First-principles data

- chalcopyrite CuBSe2 (I-42d), -4.5% uniaxial strain along [001]: CAM-B3LYP volume 17 A^3/atom